First-principles data

| compound | symmetry | method | result |
|---|---|---|---|
| BaSrGa | I4mm | r²SCAN+rVV10 | interband imaginary permittivity ε″ at 3 eV 5.7; interband imaginary permittivity ε″ at 5 eV 3.2 |
| Bi2Ga2Rb | I4/mmm | r²SCAN+rVV10 | interband imaginary permittivity ε″ at 0.5 eV 0.97; interband imaginary permittivity ε″ at 0.75 eV 1.5; interband imaginary permittivity ε″ at 1 eV 2.4; interband imaginary permittivity ε″ at 1.25 eV 3.9; interband imaginary permittivity ε″ at 1.5 eV 9.3; interband imaginary permittivity ε″ at 2 eV 13 |